Compound; Symmetry; System; Functional; Remark; Result
the gas-phase ion-pair formation e⁻ + SbOF → SbO⁺ + F⁻ + e⁻; -; -; r2SCAN-D4//ωB97X-D3(BJ); not checked against measurements; thermochemical threshold at 0 K 9.62 eV
pristine Ru(0001); -; "(1-ethyl-1,4-cyclohexadiene)(ethylbenzene)ruthenium adsorbed on a full inhibitor layer of bis(dimethylamino)dimethylsilane (bound by SiMe2(NMe2)2 → SiC6H17N2* + ½ H2; 1.9 per nm²), 1.57 nm² cell"; r2SCAN+rVV10; not checked against measurements; adsorption energy for molecular (undissociated) adsorption, negative if favorable -0.77 eV
hydroxylated monoclinic ZrO2(-111), with 4.5 bridging OH per nm²; -; "surface O atom (bonded to 2 Zr; accepting an H bond from N; 0.4 Å below the adsorbate-free surface's top heavy atom) beside reacted HfCp(NMe2)3 (turned into C11H24HfN3 (with H from the slab, on O)), coverage 0.75 per nm²"; r2SCAN ΔSCF on r2SCAN+rVV10 geometries; "its lab check passed, but had no case like this; other products may be lower"; "BE(O 1s) relative to E_vac of the surface prior to adsorption (single-line experimental calibration) 533.66 eV; ΔBE(O 1s) vs. the substrate peak -1.00 eV; O 1s XPS shift due to initial-state effects, measured from the substrate's own peak -0.91 eV; final-state term of ΔEB(O 1s) relative to the substrate peak -0.09 eV"
adsorbed CH3CH(CH)NC(CH3)NCH(CH)CH3 on Co(0001); -; -; rev-vdW-DF2; -; "shortest C-Co distance (adsorbate C, surface Co) 1.92 Å; shortest N-Co distance (adsorbate N, surface Co) 1.97 Å; longest carbon-carbon bond length in the adsorbate 1.54 Å; d_max(C-N) within the adsorbate 1.49 Å"
Al3Ti; I4/mmm, tetragonal; -; r2SCAN meta-GGA; -; bulk modulus B (uniform strain, no internal relaxation) 115 GPa
InGaZnO4 (amorphous, low density, 5.24 g/cm³); -; O atom (bonded to 2 In, 1 Ga and 1 Zn at 1.89 to 2.21 Å), defect-free, quenched sample 1; r2SCAN with semicore states; "such values missed their lab check; a learned potential made the glass"; C_Q(¹⁷O) 2.18 MHz
(0001)-oriented α-Al2O3 with a hydroxylated surface (15.3 bridging OH sites/nm²); -; ordered monolayer of the aminosilane C15H35NSi (O-H* + R-SiMe2(NMe2) → O-SiMe2R* + HNMe2, R = undecyl), 3.41 molecules per nm², 2 per cell; optB88-vdW on rev-vdW-DF2 geometries; not checked against measurements; monolayer formation energy per molecule from the uncoated substrate and the vapor (negative values favorable) -0.65 eV
the reaction HN(CH3)2* → N(CH3)2* + H* on Hf/N-terminated HfN(100); -; -; harmonic transition-state theory on optB88-vdW//rev-vdW-DF2; "the same calculation in rev-vdW-DF2 missed its lab check on barriers; the program warned about an electronic state"; "log10 of the forward rate constant in s⁻¹ at 200 °C 5.3; log10 of the forward rate constant in s⁻¹ at 300 °C 6.6; log10 of the forward rate constant in s⁻¹ at 400 °C 7.6; log10 kb (s⁻¹ per site, unit coverages) at 300 °C -1.6; log10 of the reaction probability per incident gas molecule at 300 °C -0.1"
Al0.67Sc0.33N:Ca,Si (4.17 and 4.17 cat%, respectively), layered hexagonal structure with the layers fixed flat; -; stress-free, one quasi-random Al28Sc16Si2Ca2N48 cell; r2SCAN+rVV10; -; "average Bader charge of Al 2.51 e; average Bader charge of Sc 1.88 e; average Bader charge of Si 3.09 e; average Bader charge of Ca 1.39 e; average Bader charge of N -2.27 e"
low-cristobalite SiO2(101) (NH2 coverage: 4.9 nm⁻²); -; "band of the N-C stretch of CH2 bonded to C and N (mixed with the N-C stretch of CH3 bonded to N; skeletal bend at Hf bonded to five N; 2 modes per cell) at the reacting site after the step N-H* + Hf(NEtMe)4 → N-Hf(NEtMe)3* + HNEtMe, 1.6 nm² cell"; GGA-PBEsol; "not checked against measurements; one of several forms of this termination; the product may have lower forms; rough, from few k-points"; IIR per cell (in-plane, x + y) 51 km/mol
gaseous ZnEt2(NCMe)⁻; -; doublet, anion of: (acetonitrile)diethylzinc; ωB97X-D3(BJ); the ion is at best metastable; zero-point energy EZP 4.680 eV
CSi; F-43m, cubic; slip by 1/6[11-2] on the (111) plane, in the glide set, with 2×10²⁰ free electrons per cm³; LDA on r2SCAN geometries; not checked against measurements; "unstable stacking-fault energy, relaxed only along the normal 3017 mJ/m²; generalized stacking fault energy (GSFE) at the end of the slip path, relaxed only normal to the fault plane 10.5 mJ/m²"
w-AlN; -; Hf_{Al}-O_{N} complex, in its lowest form at each charge; HSE06 hybrid DFT; not checked against measurements; "thermodynamic transition level ε(+1/0) relative to the valence band maximum at a hydrostatic volumetric strain of -1.5% 4.263 eV; thermodynamic transition level ε(+1/0) relative to the valence band maximum at a hydrostatic volumetric strain of +1.5% 4.122 eV; (+1/0) charge transition level above the VBM at -2% biaxial strain in the (001) plane 4.401 eV; (+1/0) charge transition level above the VBM at +2% biaxial strain in the (001) plane 4.003 eV; defect level E(+1/0) − Ev in the most stable orientation, uniaxially stressed along [100] to -1% strain 4.249 eV; defect level E(+1/0) − Ev in the most stable orientation, uniaxially stressed along [100] to +1% strain 4.167 eV"
B4 Al0.67Sc0.33N with 8.33% P occupancy of the anion site; -; stress-free, one quasi-random Al32Sc16P4N44 cell, single domain; r2SCAN+rVV10; -; "frozen-ion piezoelectric constant e33 -0.52 C m⁻²; e33 (internal-strain contribution) 2.39 C m⁻²; frozen-ion elastic constant C33 360 GPa"
otherwise adsorbate-free Si0.5Ge0.5(001) 2×1 surface, epitaxially strained to Si (−2.0%); -; "reaction BH2* → BH* + H* (decomposition of an adsorbed fragment; the group's H moves to a surface Si atom that is three or more bonds from its site, and its B atom bonds to a surface Si atom that is two bonds from its site) at the two atoms of one dimer (Si-BH2 and Si-H), 2.36 nm² cell"; r2SCAN+rVV10; "not checked against measurements; a state with two lone dangling bonds may have a lower, spin-polarized form; one random arrangement of the alloy; the surface rearranged as it relaxed"; reaction energy -0.33 eV
2H-WS2; P63/mmc; Se on S's site, in the growth that favours it most, with chemical potentials relative to the elements of -0.92 eV for Se and -1.37 eV for S; r2SCAN+rVV10 with HSE06 band edges; not checked against measurements; "E_form at the VBM (q = 0) 0.02 eV; defect formation enthalpy with the Fermi energy at midgap 0.02 eV"
AlMe3 adsorbed on bare β-Mo2N(001); -; coverage 0.69 per nm², intact; r2SCAN+rVV10; "this method missed its lab check; the surface is metastable, as it has a lower form"; adsorption energy referenced to ½ (AlMe3)2 -2.09 eV
gas-phase dissociative ionization e⁻ + TeH(NEtMe) → Te(NEtMe)⁺ + H + 2 e⁻; -; -; ωB97M-V//ωB97X-D3(BJ); "not checked against measurements; a ground state's spin is unsure; spin-contaminated"; thermochemical threshold at 0 K 9.92 eV
rutile GeO2; -; N_{O}-H_{i} complex, charge 0, atom: O with 3 Ge at 1.89 to 1.94 Å, 2.0 Å from the defect; r2SCAN meta-GGA; -; "net Bader charge on O in the ground state -1.30 e; change in O Bader charge relative to the perfect crystal -0.01 e"
zinc- and titanium-codoped wurtzite GaN, with 8.33% and 8.33% of cation sites occupied, respectively; -; (0001) film at +2% biaxial strain, one quasi-random Ga40Zn4Ti4N48 cell; r2SCAN meta-GGA; not checked against measurements; "static k value perpendicular to the c-axis at fixed strain 11.20; κ33 (static, fixed strain) 12.87"
3C-SiC:B (F-43m, 0.926% of Si sites, [B] = 4.5×10²⁰ cm⁻³); -; periodic array of neutral dopants, at the undoped r2SCAN lattice, no spin-orbit coupling; r2SCAN meta-GGA; not checked against measurements; p/NA 1
boron-doped wurtzite AlN (16.7% of cation sites); -; (0001) film at -3% biaxial strain, one quasi-random Al40B8N48 cell, uniform polarization reversal through the layered hexagonal structure; DFT-LDA; not checked against measurements; "switching barrier Eb 494.6 meV per formula unit; reaction energy of polarization switching, E_final − E_initial, without dopant rearrangement 0.9 meV per formula unit"
TaHCl2 + Cl⁻ channel of DEA to gaseous TaHCl3; -; -; r2SCAN-D4//ωB97X-D3(BJ); not checked against measurements; thermochemical threshold at 0 K 1.10 eV
amorphous gallium zinc oxide with an atomic Ga:Zn ratio of 1:1; -; O atom (bonded to 3 Ga at 1.86 to 1.93 Å), defect-free, quenched sample 2; HSE06 on r2SCAN geometries; "such values missed their lab check; a learned potential made the glass"; C_Q(¹⁷O) 5.40 MHz
(111)-oriented silicon in which every top surface atom carries one H atom; -; etch step (*Si)3Si• + XeF2(g) → (*Si)3SiF + XeF(g) (the dangling bond taking F from XeF2), 1.15 nm² cell; RPBE//r2SCAN+rVV10; "not checked against measurements; other bonds change too"; final-state energy relative to the separated reactants (products still adsorbed) -5.18 eV
the aqueous half-reaction [Cu(CO3)(H2O)4] + e⁻ ⇌ [Cu(CO3)(H2O)]⁻ + 3 H2O; -; ligand, in any protonation state: carbonate; PBE0-D3(BJ)/SMD//B3LYP-D4 with 12 explicit outer waters; the method's mean absolute error on like measurements is 0.19 V; standard reduction potential vs. SHE 0.01 V
the first transition state in the aqueous cleavage of the Si-O bond of SiF2-O in the ring SiF2O(SiH2O)2 (a cluster model of strained SiO2) by HF with H3O⁺; -; "3 further explicit waters, etchant at 1 mol/L, its parts already together, associative path; at this point: Si-F forms and H transfer"; ωB97M-V/SMD//B3LYP-D4; -; "bond order (Wiberg) of the Si–O linkage to the departing fragment 0.70; IAO charge on the central Si atom 2.02 e; IAO atomic charge on the departing O atom -1.00 e; forming-bond Si–F Wiberg index 0.19"
amorphous silicon nitride with 20 at.% incorporated H (SiN:H, simulated as Si44N62H26); -; reaction Si-H + HBr → Si-Br + H2 of one molecule with one Si-H bond, at one 1.48 Å bond picked for a low transition state, with the attacked Si bonded to H at 1.48, N at 1.72, N at 1.73 and N at 1.75 Å, and the leaving H to 1 Si, before the molecule comes; r2SCAN+rVV10; the glass is a bond-switching model; "Bader atomic charge Q of the attacked silicon centre 3.00 e; net atomic charge of the leaving H from Bader analysis -0.68 e"
gaseous InH(NH2)2; -; name: diamidohydridoindium; ωB97X-D3(BJ); -; "zero-point energy EZP 1.515 eV; lowest normal-mode frequency (harmonic) 136 1/cm; highest harmonic frequency 3715 1/cm"
perovskite SrTiO3:La,Al (3 La_Sr + 3 Al_Ti per 8 f.u.); -; one quasi-random cell, stress-free, space group P1, pseudocubic axes a ≤ b ≤ c; GGA-PBEsol; the same calculation in PBEsol on the r2SCAN+rVV10 structure missed its lab check; "electronic contribution to the permittivity along a 5.51; clamped-ion permittivity along the b axis 5.59; high-frequency dielectric constant along c 5.49"
TiO2 in the α-PbO2 structure with 2 Ti replaced by La and 1 oxygen vacancy in a cell of 16 formula units; -; lowest arrangement found, stress-free, space group P1; r2SCAN+rVV10; "not checked against measurements; the α-PbO2-type cell is partly reconstructed; the α-PbO2-type cell's phonons weren't tested"; "average Ti bond length 1.925 Å; effective coordination number of Ti 5.2; average La bond length 2.467 Å; effective coordination number of La 7.2"
MoO2Cl2 adsorbed on bare GaN(10-10); -; coverage 1.01 per nm², intact; RPBE-D3//r2SCAN+rVV10; "not checked against measurements; partly dissociated, with a bond stretched by over 18%; at best metastable, as a reacted form is lower in r2SCAN+rVV10"; adsorption energy (negative if bound) -2.70 eV